According to DFT-PBEsol, interstitial C at the asymmetric 40.5° grain boundary (5 -14 3)/(-5 -13 6) (Σ23) in bcc Mo (site ranked 2 of 82 from the most stable by a learned potential, 0.66 solute atoms per nm²) (remark: not checked against measurements) has a segregation energy from its most stable site in bulk Mo (negative if bound) of -2.42 eV.